Computed values

We ran r2SCAN+rVV10 on C22H15ClN2 (P-1, no. 2) and found that its average net Bader charge per C atom is 0.09 e, its average net Bader charge per H atom is 0.07 e, its average net Bader charge per N atom is -1.33 e and its average net Bader charge per Cl atom is -0.26 e.
When Y2RuZn6 (P-3m1) is calculated with r2SCAN, the average net Bader charge per Y atom is 1.65 e, the average net Bader charge per Ru atom is -1.09 e and the average net Bader charge per Zn atom is -0.37 e.
We ran r2SCAN on Zn7Ag5 (C2/m, no. 12) and found that its average net Bader charge per Ag atom is -0.25 e and its average net Bader charge per Zn atom is 0.18 e.
When UCs4S5 (I4, no. 79) is calculated with r2SCAN+rVV10, the average net Bader charge per Cs atom is 0.80 e, the average net Bader charge per U atom is 2.16 e and the average net Bader charge per S atom is -1.07 e.
When SnCu6Pd (P-6m2, no. 187) is calculated with r2SCAN, the average net Bader charge per Pd atom is -0.42 e, the average net Bader charge per Cu atom is 0.02 e and the average net Bader charge per Sn atom is 0.31 e.
We ran r2SCAN+rVV10 on NpBa2K3S6 (C2/m, no. 12) and found that its average net Bader charge per K atom is 0.81 e, its average net Bader charge per Ba atom is 1.46 e, its average net Bader charge per Np atom is 2.08 e and its average net Bader charge per S atom is -1.24 e.
When ZnMgTe2 (Pmn21, no. 31) is calculated with r2SCAN+rVV10, the average net Bader charge per Mg atom is 1.60 e, the average net Bader charge per Zn atom is 0.62 e and the average net Bader charge per Te atom is -1.11 e.
We ran r2SCAN+rVV10 on Bi3Au2 (C2/c, no. 15) and found that its average net Bader charge per Au atom is -0.62 e and its average net Bader charge per Bi atom is 0.41 e.
When Co2AsTe (P-6m2) is calculated with r2SCAN, the average net Bader charge per Co atom is 0.28 e, the average net Bader charge per As atom is -0.31 e and the average net Bader charge per Te atom is -0.24 e.
When Cr2N (I41/amd, no. 141) is calculated with r2SCAN, the average net Bader charge per Cr atom is 0.85 e and the average net Bader charge per N atom is -1.69 e.
We ran r2SCAN on Zr3CSe3 (P21/m) and found that its average net Bader charge per Zr atom is 1.85 e, its average net Bader charge per C atom is -2.23 e and its average net Bader charge per Se atom is -1.10 e.
We ran r2SCAN+U on Mn3Fe2TiP6O24 (P1, no. 1) and found that its average net Bader charge per Mn atom is 2.04 e, its average net Bader charge per Fe atom is 1.58 e, its average net Bader charge per Ti atom is 2.49 e, its average net Bader charge per P atom is 3.90 e and its average net Bader charge per O atom is -1.47 e.
We ran r2SCAN on Y2HfAg (P4/mmm) and found that its average net Bader charge per Y atom is 1.25 e, its average net Bader charge per Hf atom is -1.15 e and its average net Bader charge per Ag atom is -1.35 e.
When AlPd5Y3 (Imma, no. 74) is calculated with r2SCAN, the average net Bader charge per Y atom is 1.74 e, the average net Bader charge per Pd atom is -1.37 e and the average net Bader charge per Al atom is 1.62 e.
We ran r2SCAN+U on Co7Sb2O12 (C2, no. 5) and found that its average net Bader charge per Co atom is 1.38 e, its average net Bader charge per Sb atom is 3.00 e and its average net Bader charge per O atom is -1.30 e.
We ran r2SCAN+U on Ni2MgO4 (I41/amd, no. 141) and found that its average net Bader charge per Mg atom is 1.75 e, its average net Bader charge per Ni atom is 1.47 e and its average net Bader charge per O atom is -1.17 e.
We ran r2SCAN on Al11AgO17 (Cmcm, no. 63) and found that its average net Bader charge per Ag atom is 0.74 e, its average net Bader charge per Al atom is 2.58 e and its average net Bader charge per O atom is -1.71 e.
When PaCr2Na3Te6 (C2/m, no. 12) is calculated with r2SCAN+rVV10, the average net Bader charge per Na atom is 0.84 e, the average net Bader charge per Cr atom is 1.00 e, the average net Bader charge per Pa atom is 1.90 e and the average net Bader charge per Te atom is -1.07 e.
We ran r2SCAN+rVV10 on Y3Te4 (C2/m, no. 12) and found that its average net Bader charge per Y atom is 1.78 e and its average net Bader charge per Te atom is -1.33 e.
We ran r2SCAN on Ba3Mg2In4 (C2/m) and found that its average net Bader charge per Ba atom is 1.18 e, its average net Bader charge per Mg atom is 1.11 e and its average net Bader charge per In atom is -1.44 e.
When Sr5C4S (Cm) is calculated with r2SCAN, the average net Bader charge per C atom is -0.97 e and the average net Bader charge per S atom is -1.62 e.
When Ga2AgSc5 (I4/mcm, no. 140) is calculated with r2SCAN, the average net Bader charge per Sc atom is 1.35 e, the average net Bader charge per Ag atom is -2.67 e and the average net Bader charge per Ga atom is -2.05 e.
When Ni4CoTi5 (P4/mmm, no. 123) is calculated with r2SCAN, the average net Bader charge per Ti atom is 1.31 e, the average net Bader charge per Co atom is -1.26 e and the average net Bader charge per Ni atom is -1.32 e.
We ran r2SCAN on Sc3PuS4 (R-3m) and found that its average net Bader charge per Sc atom is 1.65 e, its average net Bader charge per Pu atom is 1.32 e and its average net Bader charge per S atom is -1.57 e.
We ran r2SCAN on Pd6RuNb2 (C2/m, no. 12) and found that its average net Bader charge per Nb atom is 1.43 e, its average net Bader charge per Ru atom is -0.38 e and its average net Bader charge per Pd atom is -0.41 e.
When C5H5CdIN6O (P21/c, no. 14) is calculated with r2SCAN+rVV10, the average net Bader charge per Cd atom is 1.23 e, the average net Bader charge per C atom is 0.68 e, the average net Bader charge per O atom is -1.24 e, the average net Bader charge per N atom is -0.73 e, the average net Bader charge per H atom is 0.32 e and the average net Bader charge per I atom is -0.58 e.
We ran r2SCAN+rVV10 on Zr5P2Te4 (R-3m) and found that its average net Bader charge per Zr atom is 1.58 e, its average net Bader charge per P atom is -1.89 e and its average net Bader charge per Te atom is -1.03 e.
When Ni15Fe4Sb (P4/mmm, no. 123) is calculated with r2SCAN, the average net Bader charge per Fe atom is 0.53 e, the average net Bader charge per Ni atom is -0.16 e and the average net Bader charge per Sb atom is 0.30 e.
We ran r2SCAN on Pt3TiCa2Si4 (P-4m2, no. 115) and found that its average net Bader charge per Ca atom is 1.42 e, its average net Bader charge per Ti atom is 1.35 e, its average net Bader charge per Pt atom is -1.92 e and its average net Bader charge per Si atom is 0.39 e.
We ran r2SCAN on Zn2AgNi (P4/mmm, no. 123) and found that its average net Bader charge per Ni atom is -0.28 e, its average net Bader charge per Ag atom is -0.21 e and its average net Bader charge per Zn atom is 0.24 e.
When Y5Sn3Ge (P63/mcm) is calculated with r2SCAN, the average net Bader charge per Y atom is 1.53 e, the average net Bader charge per Sn atom is -1.99 e and the average net Bader charge per Ge atom is -1.65 e.
When IrNiBa2Si2 (P-4m2, no. 115) is calculated with r2SCAN+rVV10, the average net Bader charge per Ba atom is 0.93 e, the average net Bader charge per Ni atom is -0.25 e, the average net Bader charge per Ir atom is -1.96 e and the average net Bader charge per Si atom is 0.18 e.